Calculated properties

When tetragonal TaMo2Ga (P4/mmm, #123) is calculated with r²SCAN, the mean atomic volume is 16.0 Å³/atom.
When rhombohedral BeZnSe2 (R3m, #160) (uniaxially strained by +1% along [0001]) is calculated with LC-ωPBE, the calculated band gap is 7.98 eV.